Computed values

[DFT (LDA)] AuAgNa₂F₄ in Pm, No. 6 (remark: doubtful: it includes the strain energy of another functional's geometry): energy of mixing from NaAgF2 and NaAuF2 in the P21/m structure = 15.02 meV/atom